Compound & Case & Method & Remark & Defect transition level (-1/-2) above E$_V$ of InAs [eV] & Defect transition level (-1/-3) above E$_V$ of InAs [eV] \\
\hline
V_In close to the interface of HfO$_2$ and In-terminated InAs(001) & (2 As, 2 O)-coordinated site in InAs, d = 1.0 Å from interface 2, lower cation-terminated (001) face in contact with HfO$_2$ & HISS & one site in one model; one charge is only metastable; the defect moves or rebonds away from this site; includes a wider rearrangement of the stack; the same calculation in HSE06 missed its lab check & 1.70 & 1.26 \\